Compound; Symmetry; System; Functional; Remark; Result
amorphous Al2O3 with 7.2 OH per nm²; -; reaction SiMe2(nOct)(NMe2) → SiMe2(nOct)* + NMe2* (SiMe2(nOct)(NMe2) = (dimethylamino)dimethyl(octyl)silane), 2.22 nm² cell, gas at 10 Pa; transition-state theory on optB88-vdW//r²SCAN+rVV10; "r2SCAN+rVV10 missed its lab check on sticking probabilities; a lower path may exist; crowded by its periodic images; one patch of a glass that a learned potential made; other bonds change too; the product can fall back, so it assumes a further step that takes 1 s; the slab has a lower form; with estimated vibrations"; "base-10 logarithm of the per-site net rate in s⁻¹ at 150 °C, assuming no competing reactions -11.2; base-10 logarithm of the per-site net rate in s⁻¹ at 250 °C, assuming no competing reactions -8.5; base-10 logarithm of the per-site net rate in s⁻¹ at 350 °C, assuming no competing reactions -10.1; base-10 logarithm of the per-site net rate in s⁻¹ at 450 °C, assuming no competing reactions -11.2"
PH3 adsorbed on Ru(0001), with a full layer of H in fcc hollows; -; coverage 0.99 per nm², intact; RPBE; not checked against measurements; Ead (negative values indicate attraction to the surface) -0.02 eV
gas-phase reaction ZrCp(NMe2)3 + H2O → Zr(NMe2)3(OH) + CpH; -; -; ωB97M-V//PBE0-D3(BJ); not checked against measurements; "ΔH(298 K) of reaction 26.8 kJ/mol; Gibbs free energy of reaction at 298 K and 1 bar 7 kJ/mol; Gibbs free energy of reaction at 500 K and 1 bar -6 kJ/mol; Gibbs free energy of reaction at 700 K and 1 bar -18 kJ/mol"
the reaction BF* + H* → HF* + B* on Mo(321); -; -; RPBE//rev-vdW-DF2; only an estimate, as no saddle converged; transition-state energy relative to the separately adsorbed reactants 1.73 eV
orthorhombic Y3Cu4Si4; Immm; r²SCAN geometry, a < b < c setting; HSE06 hybrid DFT; -; "(ρ₀λ)_a, constant mean free path 21.4 ×10⁻¹⁶ Ω m²; resistivity–mean free path product for transport along b, constant-λ approximation 31.8 ×10⁻¹⁶ Ω m²; (ρ₀λ)_c, constant mean free path 50.0 ×10⁻¹⁶ Ω m²; resistivity × mean free path (constant MFP, based on direction-averaged conductivity) 30.6 ×10⁻¹⁶ Ω m²"
bare W(110) surface; -; hexanethiol adsorbed, 1.13 nm² supercell; r²SCAN+rVV10; -; "closest S···W contact, S of the molecule to W of the surface 2.42 Å; total Bader charge of the adsorbed molecule -0.26 e"
indium zinc oxide (amorphous, 1 In per 3 Zn); -; "Zn atom (bonded to 4 O; to 5 O without the defect; 2.45 Å from the defect) at an O vacancy (charge +2; the missing O was bonded to 2 In and 2 Zn; nearest metals Zn at 1.8 Å, Zn at 2.4 Å, In at 2.6 Å, Zn at 2.6 Å and In at 2.7 Å)"; r2SCAN meta-GGA; "not checked against measurements; a learned potential made the glass; without the cell's charged background, about 0.2 eV higher per unit of positive charge; with the core hole its sign may differ"; "Zn 1s binding energy shift without final-state effects, relative to the Zn average in the defect-free film 0.65 eV; Zn 1s binding energy shift in the initial-state approximation, relative to the same atom without the defect 0.46 eV"
m-ZrO2(-111)-supported Cu_4 cluster (bare support); -; energetically preferred 3D or upright adsorption geometry; r²SCAN+rVV10; -; "shortest Cu-Cu distance in the cluster 2.24 Å; closest contact with a surface O atom 1.87 Å; cluster charge by Bader (QTAIM) partitioning 0.17 e; cluster net spin magnetic moment from Hirshfeld analysis 0.0 μ_B; E_adh (vs. isolated cluster at its as-adsorbed geometry, positive if bound) 4.14 eV"
interstitial O near the interface of amorphous HfO2 on amorphous InGaZn4O7; -; 4.3 Å into the amorphous HfO2 from interface 1, bonded to 2 Hf + 1 O at charge +2, bonded to 3 Hf at charge -2; HSE06 hybrid DFT; "one site in one model; the glass itself may hold the carrier; not converged with the cell's size; this method missed its lab check"; "(0/-2) charge transition level above the VBM of amorphous HfO2 1.85 eV; CTL (0/-2) depth below the a-HfO2 CBM 3.70 eV"
Si(001)-(2×1):H surface, apart from the reacting sites; -; reaction BH3(g) → BH2* + H* (dissociative adsorption) at the two atoms of one dimer (bare Ge and bare Ge), 2.36 nm² surface cell; ωB97M-V//r²SCAN+rVV10; not checked against measurements; "adsorption energy of the reactant before it reacts (negative values mean binding) -1.54 eV; ΔE_rxn from the separated reactants to the product -1.72 eV"
a-SiO2 (4.1 OH/nm²); -; "(2,4-dimethylpentadienyl)(ethylcyclopentadienyl)ruthenium adsorbed on a full inhibitor layer of acetic acid (bound by AcOH + OH* → C2H3O2* + H2O; 3.4 per nm²), less one molecule per cell,, 1.45 nm² supercell"; transition-state theory on rev-vdW-DF2//r²SCAN+rVV10; "not checked against measurements; one patch of a glass that a learned potential made; the slab has a lower form; with estimated vibrations"; log10 of the rate coefficient for molecular desorption in s⁻¹ at 150 °C 11.8
amorphous In-Ga-Zn oxide (In:Ga:Zn = 4:1:1); -; "In atom (neighbours O at 2.05, 2.11, 2.15, 2.23, 2.30 and 2.62 Å; nearest metal Ga at 3.18 Å; 4.9 Å from the defect) at an O vacancy (charge +1; the missing O was bonded to 3 In and 1 Zn; nearest metals In at 2.2 Å, In at 2.3 Å, Zn at 2.6 Å, In at 2.6 Å and Ga at 3.3 Å)"; LAK on r²SCAN geometries; "not checked against measurements; a learned potential made the glass; it may ionize in a larger cell; the isotropic part lacks core polarization; this form is never the stable one in HSE06"; "isotropic hyperfine parameter a for In-115 97.0 MHz; A_min(¹¹⁵In) (hyperfine principal value of smallest magnitude) 96.0 MHz; principal hyperfine parameter Aii of ¹¹⁵In (second largest in magnitude) 96.0 MHz; ¹¹⁵In hyperfine interaction along the principal axis of strongest coupling 99.0 MHz"